1. NaMnTe2 in Pc, No. 7: r2SCAN maximum local moment m_max 4.22 μB, saturation magnetization 0.00 T, absolute spin polarisation at the Fermi level 0.0 %, lowest energy among non-FM spin configurations, referenced to FM -9 meV per magnetic atom